First-principles data

Formula, Symmetry, System, Method, Remark, Harmonic average of the effective mass of holes over crystal directions [m0]
SnGeSi8C10, Pm, +1.8% shear strain between [001] and [010], GLLB-SC, -, 0.623
AgCd2AlTe4, Amm2, -, DFT-PBEsol, doubtful: the gap is so narrow that the bands may be inverted, 0.149
Al2Te3, Cc, -, vdW-DF-cx, doubtful, 0.711
SnGeSi2O8, P3, +2.4% biaxial strain in the (0001) plane, GLLB-SC, doubtful, 2.779
AlNbO4, P-4m2, -, mBJ, doubtful, 1.214
Cu2InAlO4, C2/m, -, DFT-PBEsol, doubtful, 2.761
NaCl-type NaBr, -, -, r2SCAN+D3(BJ), -, 1.021
MgCdSnGeO6, R3, -1% uniaxial strain along [1-100], RPBE, -, 1.929